Computed values

We ran HSE06 on the Ge₉C (112̄0) surface (No. 160) (3.9 Å thick) and found that its EA is 4.21 eV.

We ran r2SCAN+rVV10 on a neutral Ge-on-Al antisite in YAlGe (I4/mmm) (30-atom cell) and found that its density of states within about 0.4 eV of the Fermi energy is 0.386 states/eV per atom.

We ran HSE06 on the ordered BeHg₀.₅Zn₀.₅Te₂ (112̄0) surface (No. 156) (6.3 Å thick) and found that its ionization energy is 5.91 eV.

We ran HISS on the NaAlSe₂ (100) surface (No. 140) (3.8 Å thick) and found that its calculated energy band gap is 4.11 eV.

When Pb at the Si position (next to 6 Hf and 2 Si) in HfSi₂ (No. 15) (1-in-20 replacement) is calculated with HSE06, the density of states within about 0.4 eV of the Fermi energy is 0.227 states/eV per atom.

When Y at the La position in La₂Cu₂O₅ (No. 55) (1-in-8 replacement) is calculated with r2SCAN+SOC, the density of states within about 0.4 eV of the Fermi energy is 0.241 states/eV per atom.

When Na at the Sr position in Sr₂MgAg₃Bi₄ (No. 21) (1-in-6 replacement) is calculated with HSE06, the density of states within about 0.4 eV of the Fermi energy is 0.129 states/eV per atom.

When LaAuO (No. 166) is calculated with HSE06, the a is 4.067 Å, the lattice parameter c is 26.90 Å, the ρ is 9.099 g/cm³, the nearest-neighbor distance averaged over all atoms is 2.533 Å and the min. internuclear distance is 2.394 Å.

We ran PBEsol on Y₅TiN₆ (No. 12) and found that its volume per atom is 13.3 A^3/atom.

We ran r2SCAN on AgSb₃Te₄ (No. 139) and found that its calculated energy band gap is 0.00 eV.

We ran PBEsol on the LaCo₂P₂ (100) surface (No. 129) (8.0 Å thick) (remark: doubtful) and found that its total magnetic moment per atom is 0.00 μB per atom.

When Ge at the Si position in Nb₅Si₂P (No. 69) (1-in-8 replacement) is calculated with SOGGA11, the density of states within about 0.4 eV of the Fermi energy is 0.527 states/eV per atom.

When the ordered Ba₂Si₀.₅Ge₀.₅ (112̄0) surface (No. 166) (8.3 Å thick) is calculated with HSE06, the calculated energy band gap is 0.00 eV.

We ran r2SCAN on the MoRu₃Si₂ (110) surface (No. 123) (8.1 Å thick) and found that its surface energy γ is 2.31 J/m^2.

When TaVFe (No. 125) is calculated with r2SCAN, the density of states within about 0.4 eV of the Fermi energy is 1.235 states/eV per atom.

We ran HSEsol+SOC on the LaIrSbO (100) surface (No. 129) (6.3 Å thick) and found that its density of states within about 0.2 eV of the Fermi energy is 0.300 states/eV per atom.

When Ni substituting for Rh in Nb6WRh (I4/mmm) (1 in 4) is calculated with HSE12s, the density of states within about 0.4 eV of the Fermi energy is 0.640 states/eV per atom.

When La₂CoGe₂ (No. 12) is calculated with BEEF-vdW, the calculated energy band gap is 0.00 eV.

We ran HSE06 on a neutral Ca vacancy in CaAu₃Al₇ (No. 167) (44-site supercell) and found that its density of states within about 0.4 eV of the Fermi energy is 0.305 states/eV per atom.

We ran SCAN+rVV10 on Pt₂Cu (No. 194) and found that its density of states within about 0.2 eV of the Fermi energy is 0.847 states/eV per atom.

We ran r2SCAN on the Ag₃MnF₇ (010) surface (No. 8) (10.6 Å thick) and found that its EA is 5.04 eV.

When the Cs₂AgCl (001) surface (No. 63) (9.8 Å thick) is calculated with HSE06, the ionization energy is 1.97 eV.

When a sheet of ordered SnSe₁.₅Te₀.₅ (No. 6) (1-layer-thick film) is calculated with rVV10, the density of states within about 0.2 eV of the Fermi energy is 0.252 states/eV per atom.

When Mn at the Ag position (next to 3 Ag and 5 Te) in Ag₂Te₂Se (No. 2) (1-in-12 replacement) is calculated with r2SCAN (remark: doubtful: it includes the strain energy of another functional's geometry), the substitution energy E_sub is -1.17 eV.